Calculated properties

* Si(100)-(2×1):H with one H on each dimer atom, etch step H(g) → H (on its neighbour Si), with none of the surface's bonds parted (the first reaction of H• near the Si-Si back bond of (*Si)2SiH2; once the site has reacted with 1 H2), periodic surface cell, 1.18 nm² in area: rev-vdW-DF2//r2SCAN+rVV10 (remark: not checked against measurements) reaction energy from the separated reactants to the product -0.94 eV
* ZrCp(NMe2)3 adsorbed on fluorinated α-Al2O3(0001), with 15.3 bridging F per nm², coverage 0.73 per nm², intact: rev-vdW-DF2//r2SCAN+rVV10 (remark: not checked against measurements) E$_{ad}$ (negative values indicate attraction to the surface) -0.50 eV
* Ru(EtCp)2 adsorbed on bare θ-TaN(0001), ending in Ta, molecular adsorbate, areal density 1.12 nm⁻²: rev-vdW-DF2 (remark: partly dissociated, with a bond stretched by over 18%; the surface is metastable, as it has a lower form; at best metastable, as a reacted form is lower in r2SCAN+rVV10) shortest Ru_ads–Ta_surf bond distance 2.67 Å
* PtAl2 (Fm-3m), N trapped at a vacancy of Al: RPBE on rescaled r2SCAN geometries (remark: not checked against measurements; a lower, broken-up form of the interstitial isn't counted) common logarithm of the vacancy content per matrix atom that puts half of the N in N–vacancy complexes at 100 °C -11.6, common logarithm of the vacancy content per matrix atom that puts half of the N in N–vacancy complexes at 400 °C -6.6, common logarithm of the vacancy content per matrix atom that puts half of the N in N–vacancy complexes at 800 °C -4.2
* process H$_2$O + Ge(OH)$_3$(NH$_2$) → NH$_3$ + Ge(OH)$_4$ in the aqueous phase, undissociated solutes at 1 mol L⁻¹ in pure water, no explicit solvent molecules: LC-ωPBE-D3(BJ)/SMD//B3LYP-D4 (remark: checked against only a few measurements) reaction free energy at 25 °C -20.1 kJ mol⁻¹
* Si$_{27}$C$_{18}$O$_{45}$H$_{54}$ model of organosilicate glass (SiCOH) with a methyl-to-silicon ratio of 2:3, reaction Si-CH3 + H2O → Si-OH + CH4 of one molecule with one Si-CH3 bond, at the saddle point for cleavage of one 1.83 Å bond selected for a low-lying TS, attacked Si coordinated to 3 O and 1 C, departing C to 3 H and 1 Si at 110°, 111° and 113° relative to that bond: r2SCAN+rVV10 (remark: the glass is a bond-switching model) Bader charge on the attacked Si atom 3.20 e, Bader effective charge of the departing C atom -0.67 e, Bader charge q of the O from the incoming molecule -1.38 e, atoms-in-molecules (AIM) net charge of the transferred hydrogen 0.48 e
* (100)-oriented Si$_{0.5}$Ge$_{0.5}$ (2×1 reconstruction, starting termination of one H per dimer atom, subsequent HF uptake of 1.6 nm⁻²), recoil ejection of SiF2 from the surface, kick along the outward normal to the group SiF2 as a whole, which has 1 Si-Si and 1 Si-Ge bonds to the surface and whose Si lies 1.45 Å below the highest atom, 1.22 nm² cell at 0 K: HSE06 on r2SCAN geometries (remark: not checked against measurements) unrelaxed binding energy of SiF$_2$ (cost of removal as a neutral unit, all atoms fixed) 3.41 eV
* methylated amorphous SiO2 (a model of SiOCH), with 2.8 Si-CH3 and 1.4 OH per nm², tricarbonyl(2,3-dimethylbutadiene)ruthenium adsorbed on a full inhibitor layer of acetic acid (bound by AcOH + OH* → C2H3O2* + H2O; 0.7 per nm²), 1.45 nm² cell: r2SCAN+rVV10 (remark: not checked against measurements; one patch of a glass that a learned potential made; the slab may have a lower form) molecular ΔE$_{ads}$ (negative for binding) -0.59 eV
* Al(N(CH3)2)Cp adsorbed on Al-terminated γ-TiAl(110): RPBE//rev-vdW-DF2 (remark: the same calculation in rev-vdW-DF2 missed its lab check) E$_f$ (vs. Al(s), CH$_4$(g), NH$_3$(g), H$_2$(g)) 7.71 eV
* CsCl-type ruthenium monosilicide (Pm$\bar{3}$m, No. 221): r2SCAN + Boltzmann transport with electron-phonon scattering (remark: this method missed its lab check) ρ$_{ph}$(295 K) 4.29 uOhm cm, λ$_{mfp}$ at 295 K, from ρλ/ρ$_e$-ph 41.0 nm
* interstitial B at the Σ5 (310)[001] symmetric tilt grain boundary in bcc Mo, one B atom per 0.31 nm² of boundary, pulled along its normal at 0 K with the lateral lattice held, 52-site bicrystal 5.2 Å across at its narrowest with boundaries 13 Å apart, strain counted from the clean bicrystal's length, tension positive: RPBE normal stress σ$_n$ (ε = 0%) -4.1 GPa, normal stress σ$_n$ (ε = 3%) 7.4 GPa, normal stress σ$_n$ (ε = 6%) 16.6 GPa, normal stress σ$_n$ (ε = 9%) 23.6 GPa, normal stress σ$_n$ (ε = 12%) 26.8 GPa, normal stress σ$_n$ (ε = 15%) 28.6 GPa
* hydrogen transfer from adsorbed SiH$_3$ to the Si-terminated (10$\bar{1}$1) surface of hexagonal MoSi$_2$ to form adsorbed SiH$_2$: harmonic transition-state theory on rev-vdW-DF2 (remark: this method missed its lab check on barriers) log10 of the rate constant of the forward reaction in s⁻¹ at 200 °C 12.7, log10 of the rate constant of the forward reaction in s⁻¹ at 300 °C 12.7, log10 of the rate constant of the forward reaction in s⁻¹ at 400 °C 12.7, log10 of the reverse reaction rate per site in s⁻¹ at unit coverages and 300 °C 8.7
* clean NiAl(110), O atom (in CO; bonded to C) of reacted COS (split into CO (on Ni) and S (on Al and Ni)), at a coverage of 1.08/nm²: PBEsol ΔSCF on r2SCAN+rVV10 geometries (remark: its lab check passed, but had no case like this; other products may be lower) Fermi-referenced O 1s XPS binding energy calibrated to a single measured peak 532.43 eV
* gaseous NiCpF, name: (cyclopentadienyl)fluoronickel: B2GP-PLYP-D3(BJ)//ωB97X-D3(BJ) (remark: not checked against measurements) ionisation energy (vertical) 9.20 eV, adiabatic ionization potential 8.96 eV, EA_vert 1.58 eV, VDE of the anion 2.46 eV
* P4mm BaTiO$_3$(001) slab between two RuO$_2$-terminated SrRuO$_3$(001) electrodes held at the same potential, monodomain ferroelectric of 17 cation planes with BaO terminations, biaxially strained by -2%, cubic-perovskite-type SrRuO$_3$ epitaxially strained to it, atomically sharp interfaces: PBEsol with a finer k-mesh on r2SCAN+rVV10 geometries (remark: the same calculation in r2SCAN+rVV10 missed its lab check; sensitive to spin; carriers spilled into the film in r2SCAN+rVV10, so barriers and fields reflect a pinned band edge, not the interface; includes any change in the interface's bonding) change in the interfacial barrier E$_C$ − E$_F$ on ferroelectric switching (P away from minus toward the electrode) 1.13 eV
* gaseous SbHPh, name: hydrido(phenyl)antimony: ωB97M-V//ωB97X-D3(BJ) (remark: not checked against measurements) adiabatic ionization potential 7.45 eV
* low-density a-InGaZnO$_4$ (ρ = 5.53 g/cm³), O atom (bonded to 3 In and 1 Ga; 2.77 Å from the defect) at an O vacancy (charge 0; the missing O was bonded to 2 Ga and 3 Zn; nearest metals Zn at 1.7 Å, Ga at 1.7 Å, Ga at 2.3 Å, Zn at 2.4 Å and Zn at 2.5 Å): HSE06 on r2SCAN geometries (remark: such values missed their lab check; a learned potential made the glass) ¹⁷O quadrupolar coupling constant C_Q -2.62 MHz
* amorphous form of In$_2$O$_3$, In atom (with a share of the trapped electrons; neighbours O at 2.10, 2.18, 2.19 and 2.25 Å; nearest metal In at 2.83 Å; 3.87 Å from the defect) at interstitial H (charge -1; as a hydroxyl; nearest metals In at 2.6 Å, In at 2.7 Å, In at 2.8 Å, In at 2.8 Å and In at 3.1 Å): HSE06 on r2SCAN geometries (remark: such values missed their lab check, which had only other elements; a learned potential made the glass; it may ionize in a larger cell; metals trap two of the electrons, and in HSE06 such forms are almost never as stable as charge +1; includes a lasting rearrangement of the glass) ¹¹⁵In C_Q -207 MHz, η (EFG) 0.79
* copper–ruthenium neutral-atom pair in isolation, lowest state found, repulsive part of V(R), classical collision of moving Cu with stationary Ru, lab-frame projectile energy: scalar-relativistic r2SCAN (remark: not checked against measurements) S$_n$ at 163 eV 302 eV Å², S$_n$ at 489 eV 576 eV Å², S$_n$ at 1629 eV 1080 eV Å², S$_n$ at 4886 eV 1770 eV Å²
* third TS in the Si-Ge bond-breaking reaction between H$_2$F$_3$⁻(aq) and the SiGe model cluster SiH$_2$(GeH$_3$)-GeH$_3$, 3 further explicit waters, etchant at 1 mol/L, associative path; at this point: 4 H transfers: ωB97M-V/SMD//B3LYP-D4 Wiberg bond order (WBO) of the silicon–germanium bond to the leaving group 0.04, intrinsic atomic orbital partial charge on the central silicon atom 0.90 e, leaving-germanium IAO charge -0.12 e
* a-SiC:H (42 at.% H, Si$_{40}$C$_{44}$H$_{60}$), reaction Si-Si + NH3 → Si-NH2 + H-Si of one molecule with one Si-Si bond, for one 2.21 Å bond taken as typical, with Si (coordinated to 3 C and 1 Si, at 88°, 100° and 115° to the bond) displaced from the attacked Si (coordinated to 1 H, 2 C and 1 Si): r2SCAN+rVV10 (remark: this method missed its lab check on reaction energies; the glass is a bond-switching model; other bonds change too; the attacked bond doesn't fully break) net reaction energy E$_{rxn}$ (reference: molecule in vacuum and empty glass matrix, negative values favorable) 1.08 eV
* sulfur diffusion in bulk face-centered cubic copper: PBEsol (remark: the same calculation in r2SCAN missed its lab check) E$_m$(S_Cu–V_Cu) 0.74 eV
* a-HfO$_2$/1L-MoS$_2$ heterostructure, Hf atom (bonded to 6 O at 1.96 to 2.34 Å; 2.2 Å into the amorphous HfO2 from the interface) in a stack: PBEsol ΔSCF on HSE06+D3(BJ) geometries (remark: atoms' shifts narrowly missed their lab check; one small model of the interface; the frozen core made Hf's shifts 21% too large in test molecules) Hf 4f chemical shift from the average binding energy in the bulk-like region of the amorphous HfO$_2$ -0.20 eV, initial-state Hf 4f CLS (vs. a-HfO$_2$ interior average) -0.17 eV, final-state part of the Hf 4f CLS (vs. a-HfO$_2$ interior mean) -0.03 eV
* clean Ir(111), N atom (bonded to N, and to Ir of the surface) of intact adsorbed N2, at a coverage of 0.98/nm²: r2SCAN+rVV10 N-N bond distance 1.11 Å, adsorbate–substrate bond distance d(N–Ir) 1.92 Å, vertical position with respect to the top non-H surface atom prior to adsorption 2.1 Å
* one W atom on free-standing 1L 1H-MoS$_2$ with a 21.8°-misoriented 5-7 tilt boundary with S-S bonds, relaxed adsorption geometry: r2SCAN+rVV10 (remark: the spin state depends on the k-mesh) atomic moment of tungsten by Hirshfeld analysis 0.00 μB, total magnetic moment 2 μB
* polar o-phase (Pca21) Hf$_{0.5}$Zr$_{0.5}$O$_2$ (111) film with 2 layers of metal ions and vacuum on both sides, P ∥ c, alternating Hf/Zr planes, unpassivated: r2SCAN on r2SCAN+rVV10 geometries (remark: not checked against measurements; includes the effect of the field from its faces' net charge) slab energy in excess of the bulk crystal divided by the total area of both surfaces 1.300 J/m^2, energy with respect to the bulk monoclinic (P21/c) phase 975.3 meV per cation
* oxygen vacancy near the Al$_2$O$_3$/Al$_{0.25}$Ga$_{0.75}$N(0001) interface, 2.9 Å inside the a-Al$_2$O$_3$ layer, measured from interface 2 with the N-face (000$\bar{1}$) of Al$_{0.25}$Ga$_{0.75}$N, site bonded to 3 Al atoms, with the Fermi level at the Al$_{0.25}$Ga$_{0.75}$N VBM and the O$_2$ molecule as the chemical-potential reference: HSE06 (remark: one site in one model; not checked against measurements) E$_f$ (q = +1) 4.12 eV, E$_f$ (q = 0) 5.70 eV
* osmium–platinum neutral-atom pair in isolation, lowest-lying state found, measured from the free-atom dissociation limit: scalar-relativistic CCSD(T) (remark: not checked against measurements; lacks spin-orbit coupling, which matters here) interatomic potential at 1.8 Å 2.881 eV
* Rh (rhodium) (Fm$\bar{3}$m, No. 225), unsupported (111) film with a thickness of 1.1 nm, made, thickness: 5 atomic layers, top-side adsorbate: ordered O at 8 atoms/nm², temperature: 300 K, transport direction: [1$\bar{2}$1]: r2SCAN (remark: not checked against measurements; magnetic here, unlike the bulk, perhaps spuriously; functionals differ widely on its moments) ballistic conductance per unit width at E − E$_F$ = -0.2 eV 22.7 G₀/nm, ballistic conductance per unit width at E − E$_F$ = -0.1 eV 22.6 G₀/nm, ballistic conductance per unit width at E − E$_F$ = +0.1 eV 21.5 G₀/nm, ballistic conductance per unit width at E − E$_F$ = +0.2 eV 20.3 G₀/nm
* a-InGaO (In:Ga = 3:1), O atom (bonded to 4 In at 2.12 to 2.28 Å), melt-quench model no. 1, without defects: HSE06 on r2SCAN geometries (remark: such values missed their lab check; a learned potential made the glass) ¹⁷O quadrupolar coupling constant C_Q -2.40 MHz
* the aqueous cleavage of the Si-O bond of Si(C3H7)(OH)2-OSiH3 (a cluster model of a low-k film or a silane's monolayer) by HF with H3O⁺, 3 further explicit waters, etchant at 1 mol/L, its parts already together, associative path: ωB97M-V/C-PCM//B3LYP-D4 (remark: this method missed its lab check) ΔG$_{RC}$ relative to isolated reactants (T = 25 °C) 15.8 kJ mol⁻¹, G$_{rel}$ of the 1st TS (Si–F formation with 3-fold H transfer, 25 °C, separated reactants as reference) 65.2 kJ mol⁻¹, Gibbs free energy of the first intermediate (adduct) relative to the separated reactants at 25 °C 26.8 kJ mol⁻¹, Gibbs free energy of TS2 (2 H transfers) relative to the separated reactants at 25 °C 58.2 kJ mol⁻¹, Gibbs free energy of the second intermediate (adduct) relative to the separated reactants at 25 °C 51.2 kJ mol⁻¹, Gibbs free energy of the product complex relative to the separated reactants at 25 °C 1.0 kJ mol⁻¹
* 4H-silicon carbide (P6$_3$mc, No. 186), (H$_\text{i}$ + B$_\text{Si}$) complex, polytype: 4H, defect charge: -1, total spin: 1/2, Si site: hexagonal, approx. defect point group: C3v: HSE06 N↑ − N↓ summed over all B atoms 0.33 electrons, N↑ − N↓ summed over all C atoms 0.24 electrons, N↑ − N↓ summed over all H atoms 0.03 electrons, N↑ − N↓ summed over all Si atoms 0.39 electrons